At the DFT-r2SCAN level, HfCu4Al8 (space group I4/mmm) shows a Hf 5d electron count per atom (filled states) of 3.4, a normalized first moment of the occupied Hf 5d projected density of states about E_F of -2.63 eV, a Cu 3d electron count per atom (filled states) of 9.7, a normalized first moment of the occupied Cu 3d projected density of states about E_F of -4.65 eV, an Al 3p electron count per atom (filled states) of 2.4 and a normalized first moment of the occupied Al 3p projected density of states about E_F of -4.72 eV.
At the DFT-r2SCAN level, Sc2Rh5AgB2 (space group P4/mbm) shows a Sc 3d electron count per atom (filled states) of 1.7, a normalized first moment of the occupied Sc 3d projected density of states about E_F of -2.71 eV, a Rh 4d electron count per atom (filled states) of 8.3, a normalized first moment of the occupied Rh 4d projected density of states about E_F of -2.88 eV, an Ag 4d electron count per atom (filled states) of 9.7 and a normalized first moment of the occupied Ag 4d projected density of states about E_F of -4.70 eV.
At the DFT-r2SCAN level, Fe2Ni9Rh (space group P4/mmm) shows a Fe 3d electron count per atom (filled states) of 6.6, a normalized first moment of the occupied Fe 3d projected density of states about E_F of -3.75 eV, a Ni 3d electron count per atom (filled states) of 8.8, a normalized first moment of the occupied Ni 3d projected density of states about E_F of -2.48 eV, a Rh 4d electron count per atom (filled states) of 8.4 and a normalized first moment of the occupied Rh 4d projected density of states about E_F of -3.20 eV.
According to DFT-r2SCAN, La3Y2Ir2 (space group C2/m) has an Ir 5d electron count per atom (filled states) of 8.0 and a normalized first moment of the occupied Ir 5d projected density of states about E_F of -2.72 eV.
At the DFT-r2SCAN level, Ag2MgF4 (space group Cmmm) shows an Ag 4d electron count per atom (filled states) of 9.9, an occupied Ag 4d band centre relative to the VBM of -1.33 eV, a F 2p electron count per atom (filled states) of 5.8 and an occupied F 2p band centre relative to the VBM of -4.18 eV.
According to DFT-r2SCAN, BaNiHfS3 (space group P21/m) has a Ba 5p electron count per atom (filled states) of 6.0, a normalized first moment of the occupied Ba 5p projected density of states about E_F of -14.11 eV, a Ni 3d electron count per atom (filled states) of 8.9, a normalized first moment of the occupied Ni 3d projected density of states about E_F of -1.73 eV, a Hf 5d electron count per atom (filled states) of 2.9 and a S 3p electron count per atom (filled states) of 4.9.
According to DFT-r2SCAN, Y2NiIr3P4 (space group P-4m2) has an Y 4d electron count per atom (filled states) of 2.2, a normalized first moment of the occupied Y 4d projected density of states about E_F of -3.15 eV, a Ni 3d electron count per atom (filled states) of 8.9, a normalized first moment of the occupied Ni 3d projected density of states about E_F of -2.13 eV, an Ir 5d electron count per atom (filled states) of 7.9 and a normalized first moment of the occupied Ir 5d projected density of states about E_F of -3.91 eV.
According to DFT-r2SCAN, NbCoAl5 (space group P4/mmm) has a Nb 4d electron count per atom (filled states) of 4.7, a normalized first moment of the occupied Nb 4d projected density of states about E_F of -2.87 eV, a Co 3d electron count per atom (filled states) of 8.2, a normalized first moment of the occupied Co 3d projected density of states about E_F of -2.19 eV, an Al 3p electron count per atom (filled states) of 2.1 and a normalized first moment of the occupied Al 3p projected density of states about E_F of -4.18 eV.
At the r2SCAN+rVV10 level, Ag2ScAlSe4 (space group Pmn21) shows an Ag 4d electron count per atom (filled states) of 9.8, an occupied Ag 4d band centre relative to the VBM of -3.08 eV, a Sc 3d electron count per atom (filled states) of 1.6, an occupied Sc 3d band centre relative to the VBM of -2.17 eV, an Al 3p electron count per atom (filled states) of 1.7 and a Se 4p electron count per atom (filled states) of 4.8.
According to DFT-r2SCAN, Sr6N3Br2F (space group P-3m1) has a N 2p electron count per atom (filled states) of 4.9, an occupied N 2p band centre relative to the VBM of -0.32 eV, a Br 4p electron count per atom (filled states) of 5.7, an occupied Br 4p band centre relative to the VBM of -4.14 eV, a F 2p electron count per atom (filled states) of 5.8 and an occupied F 2p band centre relative to the VBM of -5.93 eV.
According to DFT-r2SCAN, NdBiO4 (space group P2/c) has a Nd 5d electron count per atom (filled states) of 1.1, an occupied Nd 5d band centre relative to the VBM of -2.25 eV, a Bi 6s electron count per atom (filled states) of 1.1, an occupied Bi 6s band centre relative to the VBM of -8.47 eV, a Bi 6p electron count per atom (filled states) of 1.1 and an occupied Bi 6p band centre relative to the VBM of -3.67 eV.
At the DFT-r2SCAN level, La2Ir5Si4 (space group Fmmm) shows a La 5d electron count per atom (filled states) of 2.1, a normalized first moment of the occupied La 5d projected density of states about E_F of -3.18 eV, a La 4f electron count per atom (filled states) of 0.2, a normalized first moment of the occupied La 4f projected density of states about E_F of -2.33 eV, an Ir 5d electron count per atom (filled states) of 8.1 and a normalized first moment of the occupied Ir 5d projected density of states about E_F of -3.53 eV.